[PBE] KBa2Fe6As6 (C2/m): volume = 20.3 Å³/atom
[SevenNet-l3i5 (machine-learned potential)] NbMoIr2Co4 intermetallic (Cmmm, orthorhombic): volume = 13.0 Å³/atom